compound & space group & method & result \\
\hline
weberite-type NbPr$_{3}$O$_{7}$ & - & r²SCAN & electron effective mass m* 2.80 m_e \\
tetragonal Ag$_{2}$Mg$_{2}$Y & I4/mmm, no. 139 & r²SCAN & reflectivity (450 nm) 61 %; reflectivity (550 nm) 63 %; reflectivity (633 nm) 64 %; reflectivity (650 nm) 64 % \\
rhombohedral Ti$_{6}$ScGe$_{4}$ & R-3m, no. 166 & r²SCAN & mean Bader effective charge Q$_{B}$ of Sc 1.55 e; mean Bader effective charge Q$_{B}$ of Ti 0.93 e; mean Bader effective charge Q$_{B}$ of Ge -1.78 e \\
triclinic C$_{4}$H$_{12}$Cl$_{3}$N$_{4}$O$_{2}$Rh & P-1, no. 2 & r²SCAN+rVV10 shifted to the HSE06 gap & refractive index at 589 nm at 42° to the c axis 1.72; n (λ = 589 nm, E at 35° to b) 1.74; principal refractive index at 589 nm (18° from a) 1.80 \\
ScRu2Al & P4/mmm & r²SCAN & magnitude of C$_{Q}$(Ru) 44.8 MHz; highest NQR transition frequency for Ru 11.9 MHz; electric field gradient V$_{zz}$ at Al 0.97 ×10²¹ V/m²; EFG asymmetry (Al) 0.00; magnitude of C$_{Q}$(Al) 3.45 MHz; highest NQR transition frequency for Al 1.03 MHz \\
rhombohedral Co$_{8}$NbHf$_{2}$Sc & R3m, no. 160 & r²SCAN & electric field gradient V$_{zz}$ at Sc -0.17 ×10²¹ V/m²; EFG asymmetry (Sc) 0.01; magnitude of C$_{Q}$(Sc) 0.914 MHz; highest NQR transition frequency for Sc 0.196 MHz; electric field gradient V$_{zz}$ at Nb 1.53 ×10²¹ V/m²; EFG asymmetry (Nb) 0.01 \\
tetragonal nickel germanide & P4/nmm, no. 129 & r²SCAN & formation energy per atom -0.14 eV atom⁻¹ \\
triclinic C$_{16}$H$_{9}$NO$_{2}$S & P-1, no. 2 & r²SCAN+rVV10 shifted to the HSE06 gap & computed absorption onset energy minus bandgap 0.10 eV; direct absorption edge (α = 10 μm⁻¹) 3.09 eV; absorption coefficient at 589 nm from direct transitions 0.00 per μm; maximum theoretical PV efficiency for a 0.5-micrometer-thick absorber (direct absorption only) 3.7 % \\
orthorhombic Al$_{2}$IrBa & Cmcm, no. 63 & r²SCAN & free-carrier plasma energy without interband screening 3.67 eV; lowest bare plasma energy over all polarisations 1.98 eV; lowest plasmon energy ħω_pl 11.08 eV; plasmonic figure of merit −ε′/ε″ at 633 nm 0.46; total solar absorptance of an opaque surface 43 %; luminous transmittance of a 10 nm thick film 46 % \\
trigonal Ir$_{2}$VTi$_{3}$ & P-3m1, no. 164 & r²SCAN & absorption cross section per unit volume of a small sphere in water from 400 to 700 nm 9.7 μm²/μm³; absorption cross section per unit volume of a small sphere in water from 700 to 1350 nm 3.1 μm²/μm³ \\
rhombohedral ReNiF$_{6}$ & R-3, no. 148 & r²SCAN+U & stiffness matrix element C$_{11}$ 64.1 GPa; stiffness matrix element C$_{12}$ 2.3 GPa; stiffness matrix element C$_{13}$ 34.1 GPa; stiffness matrix element C$_{33}$ 89.2 GPa; stiffness matrix element C$_{44}$ 48.4 GPa; stiffness matrix element C$_{14}$ -22.4 GPa \\
triclinic C$_{14}$H$_{15}$O$_{22}$S$_{4}$Sc$_{3}$ & P-1, no. 2 & HSE & computed direct gap E$_{g}$^dir 4.60 eV; computed band gap with SOC 4.58 eV \\